1. RbClF (I4/mmm, #139): PBEsol bulk modulus 22 GPa
2. Mg2ZrTiO6 (P4/mmm, #123): PBEsol+U calculated energy band gap 0.52 eV
3. La2CoPtC (P4/mmm, #123): PBEsol elastic tensor component C33 323.0 GPa, elastic tensor component C44 16.75 GPa, polycrystalline Poisson's ratio ν (Hill average) 0.345, longitudinal wave speed cL in a polycrystal 4.232 km s⁻¹, transverse acoustic velocity vT in polycrystalline form 2.058 km s⁻¹, elastic Debye temperature θD 255.5 K
4. Ir8Ge (I4/mmm, #139): OFR2 calculated energy band gap 0.00 eV